Co(CH3NC(CH3)NCH2)(Me-amd) adsorbed on Co/Si-terminated CoSi2(110) (Me-amd: N,N'-dimethylacetamidinate) was studied in rev-vdW-DF2, where its r<sub>max</sub>(C–N), adsorbate-internal bonds equals 1.48 angstrom, its Co–C bond length in the adsorbate equals 2.01 angstrom and its r(C–C) within the adsorbate equals 1.49 angstrom.